| formula | symmetry | functional | volume per atom [A^3/atom] |
|---|---|---|---|
| monoclinic Ba3Ta3O10 | No. 12 | r2SCAN | 15 |